At the r2SCAN+rVV10 level, monoclinic Cu2BiBr6 [C2/m, No. 12] shows a size of the spin moment per copper atom with spin-orbit interaction included of 0.30 μB and a spin contribution to the total magnetic moment with SOC of 0.98 μB per formula unit.